Computed values

* bare TiN(100) surface, Mo(CO)6 adsorbed on a full inhibitor layer of butanoic acid (bound by nPrCOOH → C4H7O2* + ½ H2; 5.6 per nm²), supercell area of 1.78 nm²: transition-state theory on optB88-vdW//r²SCAN+rVV10 (remark: not checked against measurements; with estimated vibrations) Arrhenius activation energy of molecular desorption (250 °C) 0.50 eV, log10 of the rate constant of molecular desorption in s⁻¹ (150 °C) 10.4, log10 of the rate constant of molecular desorption in s⁻¹ (250 °C) 11.6, log10 of the rate constant of molecular desorption in s⁻¹ (350 °C) 12.4
* non-crystalline HfO₂ (OH coverage 6.7 nm⁻²) carrying the Mo(cht)(CO)₂* fragment of Mo(cht)(CO)₃ → Mo(cht)(CO)₂* + CO, reaction Mo(cht)(CO)2* + H2 → MoH(CO)2(cht·H)*, supercell area of 1.19 nm²: r²SCAN+rVV10 (remark: not checked against measurements; one patch of a glass that a learned potential made; the precursor's own reaction is doubtful; the reference surface relaxed to a lower form; the surface rearranged as it relaxed) reaction energy (from the separated reactants to the adsorbed products, with the surface annealed) 0.24 eV
* model SiOCH: methylated a-SiO₂, 2.8 Si-CH₃ nm⁻², 1.4 OH nm⁻², reaction O-H* + Ir(MeCp)(chd) → O-Ir(MeCp)(chd·H)* (Ir(MeCp)(chd) = (1,3-cyclohexadiene)(methylcyclopentadienyl)iridium) at a full inhibitor layer of (dimethylamino)trimethylsilane (bound by SiMe3(NMe2) + H* → SiC3H9* + C2H7N; 0.7 per nm²), A = 1.45 nm², P = 10 Pa: transition-state theory on rev-vdW-DF2//r²SCAN+rVV10 (remark: not checked against measurements; one patch of a glass that a learned potential made; the product can fall back, so it assumes a further step that takes 1 s; the slab may have a lower form; with estimated vibrations) log10 of the net rate per site in s⁻¹, ignoring competing reactions (150 °C) -19.4, log10 of the net rate per site in s⁻¹, ignoring competing reactions (250 °C) -17.9, log10 of the net rate per site in s⁻¹, ignoring competing reactions (350 °C) -17.5
* wurtzite CoO(0001) with 5.7 bridging OH per nm² (a model of cobalt's native oxide), bis(ethylcyclopentadienyl)ruthenium adsorbed on a full inhibitor layer of butylphosphonic acid (bound by BuPO3H2 → PC4H10O3* + H*; 2.8 per nm²), 1.40 nm² cell: HSE06-D3(BJ)//r²SCAN+rVV10 (remark: not checked against measurements) molecular adsorption energy (negative if bound) -0.97 eV
* W (110), bare, reaction [C3H4F3S]* + HfCl4 → Cl* + [C3H4F3S]HfCl3 at a full inhibitor layer of CF3C2H4SH (bound by CF3C2H4SH → C3H4SF3* + ½ H2; 6.1 per nm²), A = 1.48 nm², P = 10 Pa: transition-state theory on optB88-vdW//r²SCAN+rVV10 (remark: not checked against measurements; a structure isn't fully relaxed; from a constrained structure, not a true saddle; with estimated vibrations) log10 of the rate constant of the reaction from the adsorbed state in s⁻¹ (250 °C) -39.3
* bare Cu(111), reaction HfCl4 → HfCl3* + Cl* at a full inhibitor layer of phenol (bound by phenol → C6H5O* + ½ H2; 4.7 per nm²), less one molecule per cell,, 1.48 nm² cell, gas at 10 Pa: transition-state theory on optB88-vdW//r²SCAN+rVV10 (remark: not checked against measurements; from a constrained structure, not a true saddle; the inhibitors move aside, over an unknown barrier; with estimated vibrations) log10 of the rate constant of the reaction from the adsorbed state in s⁻¹ (250 °C) 6.2
* Ru (0001), bare, bis(1-dimethylamino-2-propoxo)nickel adsorbed, supercell area of 1.57 nm²: r²SCAN+rVV10 (remark: the adsorbed molecule has a nearly broken bond) change in the cell's dipole moment on adsorption (positive if its positive end points outward) 1.70 e Å, change in work function on adsorption -1.98 eV, zero-point correction to the adsorption energy -0.09 eV, harmonic entropy of adsorption (250 °C, 1 bar) -201 J/(mol K)
* amorphous Ta₂O₅ film surface with an areal OH density of 4.7/nm², H2O adsorbed on a full inhibitor layer of ethanol (bound by EtOH + OH* → C2H5O* + H2O; 4.7 per nm²), supercell area of 1.27 nm²: r²SCAN+rVV10 (remark: this method missed its lab check on layers' densities and losses; one patch of a glass that a learned potential made; the slab has a lower form) molecular adsorption energy (negative if bound) -0.70 eV
* amorphous Al₂O₃ film surface with an areal OH density of 7.2/nm², reaction ZnEt2 → ZnEt* + Et* (ZnEt2 = diethylzinc), supercell area of 1.11 nm²: HSE06-D3(BJ)//r²SCAN+rVV10 (remark: r2SCAN+rVV10 missed its lab check on barriers; an approximate top, which may be no true saddle; one patch of a glass that a learned potential made; other bonds change too; the slab has a lower form) transition-state energy (relative to the separated reactants) -0.05 eV
* AlN(0001), with NH2 on three in four of the top Al atoms and NH3 on the rest, carrying the product of N-H* + Ru(cymene)(chd) → N-Ru(cymene)(chd·H)*, reaction Ru(cymene)(chd·H)* + H2 → Ru(chd·H)(H2)* + cymene (with the co-reactant's H-H bond parted), 1.00 nm² cell, gas at 10 Pa: transition-state theory on r²SCAN+rVV10 (remark: not checked against measurements; the polar slab has an unscreened field; the precursor's own reaction is doubtful; the reference surface relaxed to a lower form) Arrhenius activation energy of desorption of the gaseous product (250 °C) 0.58 eV, log10 of the prefactor of desorption of the gaseous product in s⁻¹ (250 °C) 17.4, log10 of the rate constant of desorption of the gaseous product in s⁻¹ (250 °C) 11.8